Simulation summary

* InSb2Te4 (R-3m): r2SCAN+rVV10 modulus of rigidity 14 GPa, Young's modulus 38 GPa